Calculated properties

Calculations on CoZn (Pmma) with r2SCAN yield a Bader partial charge averaged over Co sites of -0.06 e and a Bader partial charge averaged over Zn sites of 0.06 e.

With r²SCAN+rVV10, we obtain for BaIn2Te2Se2 (Cccm) a Bader partial charge averaged over Ba sites of 1.47 e, a Bader partial charge averaged over In sites of 0.98 e, a Bader partial charge averaged over Te sites of -0.77 e and a Bader partial charge averaged over Se sites of -0.95 e.

Calculations on the cesium barium neptunium selenide Cs<sub>3</sub>Ba<sub>2</sub>NpSe<sub>6</sub> (C2/m, no. 12) with r²SCAN+rVV10 yield a Bader partial charge averaged over Cs sites of 0.77 e, a Bader partial charge averaged over Ba sites of 1.44 e, a Bader partial charge averaged over Np sites of 1.92 e and a Bader partial charge averaged over Se sites of -1.19 e.

Calculations on Li6TeO6 (R-3) with r2SCAN yield a Bader partial charge averaged over Li sites of 0.90 e, a Bader partial charge averaged over Te sites of 3.41 e and a Bader partial charge averaged over O sites of -1.46 e.

With r2SCAN, we obtain for Ag<sub>2</sub>Te<sub>4</sub>O<sub>11</sub> (P-1, no. 2) a Bader partial charge averaged over Ag sites of 0.74 e, a Bader partial charge averaged over Te sites of 2.97 e and a Bader partial charge averaged over O sites of -1.21 e.

With r²SCAN+rVV10, we obtain for Rb<sub>2</sub>PoI<sub>6</sub> (I4/m, no. 87) a Bader partial charge averaged over Rb sites of 0.86 e, a Bader partial charge averaged over Po sites of 1.16 e and a Bader partial charge averaged over I sites of -0.48 e.

Calculations on NdNiGe2 (Cmcm) with r2SCAN yield a Bader partial charge averaged over Nd sites of 1.54 e, a Bader partial charge averaged over Ni sites of -0.50 e and a Bader partial charge averaged over Ge sites of -0.52 e.

Calculations on the Ti-V-Mo-Pt compound TiVMoPt (F-43m, no. 216) with r2SCAN yield a Bader partial charge averaged over Ti sites of 1.41 e, a Bader partial charge averaged over V sites of 1.01 e, a Bader partial charge averaged over Mo sites of -0.40 e and a Bader partial charge averaged over Pt sites of -2.01 e.

With r²SCAN+rVV10, we obtain for Rb8Bi2Se (Immm) a Bader partial charge averaged over Rb sites of 0.69 e, a Bader partial charge averaged over Bi sites of -1.97 e and a Bader partial charge averaged over Se sites of -1.56 e.

With r2SCAN, we obtain for the Hf-Zr-Zn-Ga compound HfZrZn<sub>2</sub>Ga (Amm2, no. 38) a Bader partial charge averaged over Hf sites of 1.16 e, a Bader partial charge averaged over Zr sites of 1.17 e, a Bader partial charge averaged over Zn sites of -0.73 e and a Bader partial charge averaged over Ga sites of -0.87 e.

With r2SCAN, we obtain for PuCa3N4 (C2/m) a Bader partial charge averaged over Ca sites of 1.45 e, a Bader partial charge averaged over Pu sites of 2.07 e and a Bader partial charge averaged over N sites of -1.61 e.

Calculations on C<sub>17</sub>H<sub>14</sub>Cl<sub>2</sub>N<sub>2</sub>O<sub>2</sub> (P-1, no. 2) with r²SCAN+rVV10 yield a Bader partial charge averaged over C sites of 0.21 e, a Bader partial charge averaged over H sites of 0.15 e, a Bader partial charge averaged over O sites of -1.21 e, a Bader partial charge averaged over N sites of -1.33 e and a Bader partial charge averaged over Cl sites of -0.25 e.

Calculations on the Sc-Mn-Ru compound ScMnRu<sub>2</sub> (P4/mmm, no. 123) with r2SCAN yield a Bader partial charge averaged over Sc sites of 1.49 e, a Bader partial charge averaged over Mn sites of 0.57 e and a Bader partial charge averaged over Ru sites of -1.03 e.

Calculations on the strontium bismuth copper selenide SrBiCuSe<sub>3</sub> (P2<sub>1</sub>/m, no. 11) with r²SCAN+rVV10 yield a Bader partial charge averaged over Sr sites of 1.51 e, a Bader partial charge averaged over Bi sites of 1.22 e, a Bader partial charge averaged over Cu sites of 0.30 e and a Bader partial charge averaged over Se sites of -1.01 e.

Calculations on Mg2PtCu (Fm-3m) with r2SCAN yield a Bader partial charge averaged over Mg sites of 1.60 e, a Bader partial charge averaged over Pt sites of -2.46 e and a Bader partial charge averaged over Cu sites of -0.74 e.

Calculations on the lithium thallium rhodium fluoride Li<sub>2</sub>TlRhF<sub>6</sub> (C2/c, no. 15) with r2SCAN yield a Bader partial charge averaged over Li sites of 0.92 e, a Bader partial charge averaged over Tl sites of 0.88 e, a Bader partial charge averaged over Rh sites of 1.67 e and a Bader partial charge averaged over F sites of -0.73 e.

With r2SCAN, we obtain for Cm<sub>3</sub>AsS<sub>5</sub>Cl<sub>2</sub> (Cc, no. 9) a ⟨q<sub>Bader</sub>⟩(Cm) of 1.94 e, a Bader partial charge averaged over As sites of 0.82 e, a Bader partial charge averaged over S sites of -1.03 e and a Bader partial charge averaged over Cl sites of -0.74 e.

Calculations on K<sub>2</sub>PbTeO<sub>6</sub> (R3, no. 146) with r2SCAN yield a Bader partial charge averaged over K sites of 0.87 e, a Bader partial charge averaged over Pb sites of 2.13 e, a Bader partial charge averaged over Te sites of 3.35 e and a Bader partial charge averaged over O sites of -1.20 e.

Calculations on InSeS (P21/c) with r²SCAN+rVV10 yield a Bader partial charge averaged over In sites of 1.30 e, a Bader partial charge averaged over Se sites of -0.38 e and a Bader partial charge averaged over S sites of -0.92 e.

With r²SCAN+rVV10, we obtain for AgCu<sub>2</sub>AsTe<sub>4</sub> (I-42m, no. 121) a Bader partial charge averaged over Ag sites of 0.11 e, a Bader partial charge averaged over Cu sites of 0.20 e, a Bader partial charge averaged over As sites of 0.03 e and a Bader partial charge averaged over Te sites of -0.14 e.

Calculations on MnTi2S6 (C2/m) with r²SCAN+rVV10 yield a Bader partial charge averaged over Mn sites of 1.33 e, a Bader partial charge averaged over Ti sites of 1.86 e and a Bader partial charge averaged over S sites of -0.84 e.

Calculations on the hafnium titanium nickel germanide HfTiNi<sub>2</sub>Ge<sub>4</sub> (P4mm, no. 99) with r2SCAN yield a Bader partial charge averaged over Hf sites of 1.60 e, a Bader partial charge averaged over Ti sites of 1.38 e, a Bader partial charge averaged over Ni sites of -0.30 e and a Bader partial charge averaged over Ge sites of -0.60 e.

Calculations on the cesium samarium titanium sulfide CsSmTiS<sub>4</sub> (P2<sub>1</sub>/m, no. 11) with r²SCAN+rVV10 yield a Bader partial charge averaged over Cs sites of 0.84 e, a Bader partial charge averaged over Sm sites of 1.96 e, a Bader partial charge averaged over Ti sites of 1.77 e and a Bader partial charge averaged over S sites of -1.14 e.

Calculations on Ba2PdSb2 (C2/m) with r²SCAN+rVV10 yield a Bader partial charge averaged over Ba sites of 1.29 e, a Bader partial charge averaged over Pd sites of -0.74 e and a Bader partial charge averaged over Sb sites of -0.92 e.

Calculations on the Ca-Sn compound Ca<sub>5</sub>Sn<sub>3</sub> (I4/mcm, no. 140) with r2SCAN yield a Bader partial charge averaged over Ca sites of 1.32 e and a Bader partial charge averaged over Sn sites of -2.20 e.

With r²SCAN+U, we obtain for Zn3Fe9(PO4)8 (P-1) a Bader partial charge averaged over Zn sites of 1.42 e, a Bader partial charge averaged over Fe sites of 1.54 e, a Bader partial charge averaged over P sites of 3.86 e and a Bader partial charge averaged over O sites of -1.53 e.

Calculations on YTaGe (I4/mmm) with r2SCAN yield a Bader partial charge averaged over Y sites of 1.52 e, a Bader partial charge averaged over Ta sites of 0.35 e and a Bader partial charge averaged over Ge sites of -1.87 e.

With r2SCAN, we obtain for Li6PS5At (Cc) a Bader partial charge averaged over Li sites of 0.89 e, a Bader partial charge averaged over P sites of 1.59 e, a Bader partial charge averaged over S sites of -1.21 e and a Bader partial charge averaged over At sites of -0.86 e.

Calculations on Cu<sub>3</sub>OF<sub>5</sub> (P-1, no. 2) with r2SCAN yield a Bader partial charge averaged over Cu sites of 1.46 e, a Bader partial charge averaged over O sites of -0.93 e and a Bader partial charge averaged over F sites of -0.69 e.

Calculations on Y2MgZn2 (Cmmm) with r2SCAN yield a Bader partial charge averaged over Y sites of 1.41 e, a Bader partial charge averaged over Mg sites of 0.09 e and a Bader partial charge averaged over Zn sites of -1.46 e.

With r²SCAN+U, we obtain for Li<sub>3</sub>V<sub>2</sub>O<sub>2</sub>(PO<sub>4</sub>)<sub>2</sub> (P-1, no. 2) a Bader partial charge averaged over Li sites of 0.90 e, a Bader partial charge averaged over V sites of 2.14 e, a Bader partial charge averaged over P sites of 3.89 e and a Bader partial charge averaged over O sites of -1.48 e.

Calculations on the Sc-Mg-Zr compound ScMg<sub>2</sub>Zr<sub>4</sub> (Cmmm, no. 65) with r2SCAN yield a Bader partial charge averaged over Sc sites of 0.96 e, a Bader partial charge averaged over Mg sites of 0.39 e and a Bader partial charge averaged over Zr sites of -0.43 e.